First-principles data

gas-phase dissociative electron attachment e⁻ + Sn(allyl)Cl3 → SnCl3⁻ + allyl by r²SCAN-D4//ωB97X-D3(BJ) (remark: not checked against measurements) → reaction threshold energy from thermochemistry at 0 K -2.09 eV
tetragonal Mo5Si3 (#140) by rev-vdW-DF2 → closest Mo–Mo separation 2.452 Å, d_min(Mo-Si) 2.533 Å, closest Si–Si separation 2.452 Å
Si, substitutional Ge impurity neighboring the C interstitial, spin-1/2 center with charge -1, near-Cs symmetry by r²SCAN on HSE06 geometries → integrated spin density summed over all C sites 0.02 electrons, integrated spin density summed over all Ge sites 0.00 electrons, integrated spin density summed over all Si sites 0.98 electrons
AlN, Mn replacing Al, charge state -1, 5 unpaired electrons by DFT-PBEsol → on-site force constant of Mn along the softest direction 12.0 eV/Å², on-site force constant of Mn along the intermediate principal axis 12.2 eV/Å², largest eigenvalue of the on-site force-constant matrix of Mn 12.2 eV/Å²
isolated system of one neutral hydrogen atom and one neutral lutetium atom, lowest-energy state found, classical scattering from the repulsive branch, Lu incident on H at rest, as a function of laboratory energy by scalar-relativistic r²SCAN (remark: not checked against measurements) → nuclear stopping cross-section Sn(E) at E = 17458 eV 230 eV Å², nuclear stopping cross-section Sn(E) at E = 52373 eV 336 eV Å², nuclear stopping cross-section Sn(E) at E = 174578 eV 438 eV Å², nuclear stopping cross-section Sn(E) at E = 523735 eV 486 eV Å²
GaMe3 adsorbed on β-Si3N4(0001) with 6.0 NH2 and 6.0 NH per nm², associative (non-dissociative) adsorption at 0.67 nm⁻² by r²SCAN+rVV10 → slab deformation energy 0.29 eV, molecular deformation energy on adsorption 0.33 eV, interaction energy of the deformed adsorbate and surface -1.69 eV, nonlocal vdW term of the adsorption energy -0.32 eV
the 180° domain wall on (010) in polar orthorhombic (Pca21) ZrO2, with the tetragonal pattern reversed and the polar layers in register, which is locally Pbca, at -2% biaxial strain across the polar axis by r²SCAN+rVV10 (remark: not checked against measurements) → theoretical Eg (of a single domain, on the supercell's k-mesh) 4.38 eV, theoretical Eg (with the walls, on the supercell's k-mesh) 4.35 eV, ΔE_VBM relative to a single domain 0.00 eV, conduction band edge energy referenced to the single-domain conduction band edge -0.04 eV
gas-phase ion-pair formation e⁻ + Ge(OEt) → Ge⁻ + OEt⁺ (rearranged) + e⁻ by PBE0-D3(BJ)//ωB97X-D3(BJ) (remark: not checked against measurements) → reaction threshold energy from thermochemistry at 0 K 8.63 eV
the gas-phase dissociative electron attachment e⁻ + tBu → Me2C=CH2 + H⁻, parent molecule: tert-butyl radical by PBE0-D3(BJ)//ωB97X-D3(BJ) (remark: not checked against measurements) → reaction threshold energy from thermochemistry at 0 K 1.07 eV
Co(Me-amd)2/Al(C2H5)3 thermal ALD process for CoAl on Al/Co-terminated CoAl(110), doses: 10 Pa for 2 s then 100 Pa for 10 s, with 5 s purges, Me-amd: N,N'-dimethylacetamidinate by a mean-field microkinetic model on r²SCAN+rVV10//rev-vdW-DF2 (worse than guessing on published processes) (remark: this model missed its lab check; the model has no sink for the precursor's carbon, so any that stays limits growth; the precursor may be bound too weakly, as this method favours another spin; the slab's lower magnetic state isn't used; no growth of CoAl, with solid C favoured; that may be false, as this functional puts deposition too far uphill) → net Al atom uptake per ALD cycle at 100 °C 0.00 atoms/nm², net Co atom uptake per ALD cycle at 100 °C 0.00 atoms/nm²
oxygen vacancy with incorporated fluorine near the interface between amorphous Al2O3 and the amorphous InGaZnO4 beneath it, 0.2 angstroms inside the InGaZnO4 (amorphous) from interface 1 by DFT-r2SCAN (remark: one site in one model; a lower structure may be missing; not checked against measurements) → defect passivation energy, F2 molecule reference, mid-gap Fermi level of amorphous InGaZnO4 (negative = energy released) -3.75 eV, reaction energy for passivating the defect with HF and liberating 1/2 H2, Fermi level at the middle of the amorphous InGaZnO4 band gap (exothermic negative) -0.93 eV
aqueous cleavage of the Si-Cl bond of Si(OSiH3)3-Cl (a cluster model of SiO2 with leftover Cl) by F⁻, extra explicit waters: 3, etchant: 1 M, mechanism: associative by ωB97M-V/SMD//B3LYP-D4 (remark: this method missed its lab check; in ωB97M-V/SMD it lies below a neighboring minimum, so is no barrier from that side) → ΔG_TS1 relative to the sum of the isolated reactants (Si–F bond making, T = 25 °C) 35.9 kJ/mol
aqueous-phase OH⁻ attack cleaving the Si–O linkage of a SiF3-OAs(OH)2 cluster representing arsenic-doped oxide, associative pathway, second alternative to the lowest one located, 3 additional explicit waters, etchant concentration 1 mol/L by PBE0-D3(BJ)/SMD//B3LYP-D4 (remark: this method missed its lab check) → Gibbs free energy barrier at 25 °C (largest rise from the reactants or any preceding minimum) 57.3 kJ/mol
gas-phase ion-pair formation e⁻ + GaMe2Ph → GaMePh⁺ + CH3⁻ + e⁻ by PBE0-D3(BJ)//ωB97X-D3(BJ) (remark: not checked against measurements) → reaction threshold energy from thermochemistry at 0 K 9.05 eV
hcp Cd (#194), cell and coordinates from the r²SCAN meta-GGA by DFT-r2SCAN → average Fermi velocity 16.0 ×10⁵ m/s
Mo/N-terminated (001) surface of β-phase Mo2N with a layer of adsorbed Cl atoms, simulation cell of 1.08 nm² in the surface plane by rev-vdW-DF2 → work function Φ at 10.2 nm⁻² 6.05 eV, mean net charge per adsorbate from Bader analysis, coverage 10.2 per nm² -0.43 e, work function Φ at 11.1 nm⁻² 5.92 eV, mean net charge per adsorbate from Bader analysis, coverage 11.1 per nm² -0.40 e